When the gas-phase dissociative electron attachment e⁻ + La(NH2)(OEt)2 → La(NH2)(OEt)⁻ + OEt is calculated with CCSD(T)//ωB97X-D3(BJ) (remark: not checked against measurements; a structure keeps a stray imaginary mode), the thermochemical threshold at 0 K is 3.93 eV.

When a substitutional gold impurity at the gallium site (Au(Ga)) in zinc blende gallium monoarsenide (charge 0, spin 1, about C3v symmetry, nucleus: Ga with 4 As at 2.43 to 2.45 Å, 4.12 Å from the atom with the most spin, mean of 3 alike) is calculated with HSE06 (remark: the ground state is unsure; sensitive to the k-mesh; rough, as it's sensitive to the k-mesh; the isotropic part lacks core polarization), the isotropic hf interaction constant a of ⁶⁹Ga is -18.4 MHz and the ⁶⁹Ga anisotropic hyperfine parameter b (A∥ = a + 2b) is -0.33 MHz.

When an Al vacancy near the interface of pseudomorphic Al0.25Ga0.75N on GaN(0001) (1.0 Å into the Al0.25Ga0.75N from interface 2, the N-face (000-1) of GaN against Al0.25Ga0.75N, site bonded to 4 N) is calculated with HSE06 (remark: one site in one model; shallow levels aren't counted; the defect moves or rebonds away from this site), the most stable defect charge state with the Fermi energy at the valence-band maximum of GaN is 4 e and the stable charge state at the CBM of GaN is -3 e.

We ran r2SCAN+rVV10 on a ferroelectric o-phase (Pca21) Hf0.5Zr0.5O2 (001) layer between two grounded W (110) contacts (8 cation planes thick, ordered alloy, bcc W strained to fit the film, abrupt single-domain model, polarization counted from cubic fluorite, with Mo in place of all the outermost cations and 1 O added for each outermost cation at its top interface, polarized toward the top interface, planes counted from the interface that the polarization points away from) (remark: not checked against measurements) and found that its layer-averaged cation Bader charge (cation layer 1) is 2.45 e, its layer-averaged cation Bader charge (cation layer 2) is 2.67 e, its layer-averaged cation Bader charge (cation layer 3) is 2.67 e, its layer-averaged cation Bader charge (cation layer 4) is 2.67 e, its layer-averaged cation Bader charge (cation layer 5) is 2.67 e and its layer-averaged cation Bader charge (cation layer 6) is 2.67 e.

When the aqueous conversion of [Co(C6H12NO4)(H2O)2]⁺ (distorted octahedral, quartet, ligand bound by 2 alcohol OH, 1 amine N and 1 carboxyl O, protonated at coordinated alcohol O ×2) to [Co(C6H12NO4)(H2O)]⁺ (trigonal bipyramidal, quartet, ligand bound by 2 alcohol OH, 1 amine N and 1 carboxyl O, protonated at coordinated alcohol O ×2) (balanced by liquid water; ligand, in any protonation state: bicinate) is calculated with PBE0-D3(BJ)/SMD//B3LYP-D4 with no outer waters (remark: not checked against measurements), the standard-state Gibbs free energy change (25 °C) is 4.9 kJ/mol.

We ran LDA on r2SCAN+rVV10 geometries on a shorted capacitor of polar (Pca21) Hf0.5Zr0.5O2 (001) between RuAl(110) electrodes (8 cation planes thick, ordered alloy, CsCl-type RuAl strained to fit the film, abrupt single-domain model, polarization counted from cubic fluorite, with 1 O removed for each outermost cation at its top interface, polarized away from the top interface) (remark: the same calculation in HSE06 missed its lab check) and found that its electron barrier Φ_e at the interface with negative bound polarization charge is 1.18 eV, its n-type SBH (polarization into the interface) is 1.46 eV, its Schottky barrier for holes Φ_Bp (P away from the contact) is 2.83 eV and its Φ_p (P pointing toward the interface) is 2.56 eV.

When an ordered monolayer of the carboxylic acid C9H18O2 (R-COOH → RCOO* + H*, R = octyl, H* on a surface anion) on bare (1-102) surface of α-Al2O3 (4.11 × 10¹⁴ molecules/cm², 1 per cell) is calculated with r2SCAN+rVV10 on rev-vdW-DF2 geometries (remark: not checked against measurements), the reaction energy per molecule relative to the uncoated surface and gas-phase molecules (negative = favorable) is -3.83 eV.

We ran ωB97M-V/C-PCM//B3LYP-D4 on HF-induced Si–C bond rupture in Si(OH)3-CH2SiH3 (a molecular model of SiC or SiCO) in aqueous media (3 further explicit waters, etchant at 1 mol/L, a second alternative to the lowest path found, direct path with no adduct) (remark: this method missed its lab check) and found that its effective activation Gibbs energy at 25 °C (maximum rise above the lowest preceding minimum, reactants included) is 168.2 kJ/mol.